| Compound | Symmetry | System | Functional | Result |
|---|---|---|---|---|
| stannite-type Cu₂ZnSnSe₄ | - | Pd incorporated on the Cu sublattice (Pd_Cu), on 1 of 8 sublattice sites | HSE | calculated highest occupied to lowest unoccupied eigenvalue gap 0.000 eV |
| Sc₅CoZn₄ | P4/mmm | Al incorporated on the Zn sublattice (Al_Zn) (8-fold site), on 1 of 16 sublattice sites | r²SCAN | DOS within ~0.4 eV of EF 0.651 states/eV per atom; spin polarisation of the electronic states near the Fermi level 4.61 %; maximum atom-resolved spin moment 1.419 μ_B |